Simulation summary

- RhPdZnAl [P4mm], -1.5% uniaxial strain along [110]: HSE06 mean density of states in a window of roughly ±0.2 eV centred on EF 0.245 states/eV per atom, average Fermi velocity 7.299 10⁵ m/s, strain energy Es 2.062 meV atom⁻¹, tension-positive uniaxial stress -3.047 GPa
- Ni2 Si3 Ta1 [No. 115]: HSE06 mean density of states in a window of roughly ±0.2 eV centred on EF 0.318 states/eV per atom, shear modulus (VRH average) 62.98 GPa, Young's modulus (Voigt–Reuss–Hill average) 168.8 GPa, C11 303.0 GPa, C12 75.17 GPa, C13 137.0 GPa